First-principles data

At the PET-OMat-S (machine-learned potential) level, Ti3Ru3GeSi2 (space group P-62m) shows a lowest optical phonon at the zone centre (negative if imaginary) of 70.49 cm⁻¹.
At the DFT (PBEsol) level, In2GaP2Sb (space group I-4m2) shows a lowest optical phonon at the zone centre (negative if imaginary) of 39.87 cm⁻¹, a mean lattice thermal conductivity at 300 K of 9.846 W/(m K), a lattice thermal conductivity across the c axis at 300 K of 11.66 W/(m K) and a mean lattice thermal conductivity at 300 K with a single isotope of each element of 9.934 W/(m K).
According to PET-OMAD-S (machine-learned potential), Hg4SnGe3S4 (space group P3m1) (remark: doubtful: it relaxed to a cell whose proportions differ from the given one's by over 8%) has a lowest optical phonon at the zone centre (negative if imaginary) of 32.25 cm⁻¹.
According to DFT (r2SCAN), Cs2InScS4 (space group P-3m1) has a lowest optical phonon at the zone centre (negative if imaginary) of 44.42 cm⁻¹, a mean electronic relative permittivity of 5.288, a long-wavelength refractive index (mean over directions) of 2.300 and a birefringence (extraordinary less ordinary index) of -0.174.
According to DFT (PBEsol), Cu2SnTe3 (space group Imm2) (-1.6% biaxial strain in the (001) plane) has a lowest optical phonon at the zone centre (negative if imaginary) of 45.23 cm⁻¹.
According to DFT (LDA), NiAs-type titanium(II) selenide (+2% biaxial strain in the (11-20) plane) has a lowest optical phonon at the zone centre (negative if imaginary) of 170.2 cm⁻¹.
At the DFT (r2SCAN) level, Ga2AlBAs4 (space group P3m1) shows a lowest optical phonon at the zone centre (negative if imaginary) of 55.58 cm⁻¹.
According to SevenNet-0 (machine-learned potential), CsCuAlF6 (space group C2) has a lowest optical phonon at the zone centre (negative if imaginary) of 54.58 cm⁻¹.